A surface N atom (bonded to 2 Si, and to In of the adsorbate; 0.3 Å below the adsorbate-free surface's top heavy atom; one of 3 alike) beside reacted InMe3 (split into In (on N) and 3 × CH3 (on Si)) on bare β-Si3N4(0001) (coverage 0.67 per nm²) was studied in r²SCAN+rVV10 (remark: the surface is metastable, as it has a lower form; other products may be lower), where its shortest bond length N-Si equals 1.71 Å, its longest bond length N-Si equals 1.72 Å and its bond length N-In (to the adsorbate) equals 2.15 Å.